Calculations on a (11-20)-oriented surface of Cd3HgS2Se2 [R3m] (6.3 Å film) with HSE12 (remark: doubtful: it includes the strain energy of another functional's geometry) yield a γ_surf of 0.3 J/m^2.
With OFR2, we obtain for a neutral selenium monovacancy (V_Se) (next to 2 Cd and 2 Zn) in Mg2CdZn2Se5 [I-4m2] (30-atom cell, from the pure elements) (remark: doubtful: it includes the strain energy of another functional's geometry) a defect formation enthalpy ΔHf of 3.0 eV.
Calculations on RuOs2P12 [P-1] with B3LYP (remark: doubtful: it includes the strain energy of another functional's geometry) yield a mixing energy relative to OsP4 and RuP4 in the P-1 structure of 1.347 meV/atom.
With DFT-HSE06, we obtain for a neutral oxygen monovacancy (V_O) (next to 2 Mg and 2 Zn) in MgCdZn2O4 [Pmm2] (32-atom cell) a theoretical width of the largest electronic gap close to EF of 2.163 eV and a theoretical E_LUMO − E_HOMO of 2.163 eV.
Calculations on manganese at a substitutional site (Mn_Cu) in fcc Cu (3.7% Mn) with DFT-PBEsol yield a density of states within about 0.4 eV of the Fermi energy of 0.335 states/eV per atom, a spin polarization ratio near the Fermi energy of -15.51 %, a net spin magnetic moment per cell of 4.413 Bohr magnetons and a maximum local spin moment of 3.574 Bohr magnetons.
With DFT-r2SCAN, we obtain for the (010) surface of PdNiSn [P21/m] (9.4 Å film) a density of states within about 0.2 eV of the Fermi energy of 0.545 states/eV per atom.
Calculations on ordered In0.25Al0.75N [Amm2] with DFT-r2SCAN yield an a of 3.193 Å, a lattice parameter b of 6.421 Å and a unit cell dimension c of 9.076 Å.
Calculations on the (110) surface of Ti4Ga5Sn [P4/m] (9.0 Å film) with DFT-PBEsol yield a theoretical Eg of 0.0 eV.
With DFT-r2SCAN, we obtain for a (010)-oriented surface of TlI3 [Pnma] (12.4 Å film) an electron affinity χ of 4.5 eV.
With PET-MAD-S 1.6 (machine-learned potential), we obtain for Cs2AgAs [Cmcm] an average volume per atom of 37 Å³ per atom.
With DFT-PBEsol, we obtain for neutral oxygen in an interstitial position (O_i) in MgNiF5 [C2/c] (28-atom cell, from the pure elements) (remark: not the ground state) a defect formation enthalpy ΔHf of 2.1 eV.
With DFT-r2SCAN, we obtain for a (100)-oriented surface of LaPd2SbP [P4/nmm] (6.7 Å film) a workfunction of 4.1 eV.